When the gas-phase dissociative electron attachment e⁻ + SnClI3 → SnI3⁻ + Cl is calculated with B2GP-PLYP-D3(BJ)//ωB97X-D3(BJ) (remark: not checked against measurements), the reaction threshold energy from thermochemistry at 0 K is -0.55 eV.